| Compound | Space group | Functional | Calculated band gap Eg [eV] |
|---|---|---|---|
| Rb2SbBr5 | I4mm | HSE06 | 3.41 |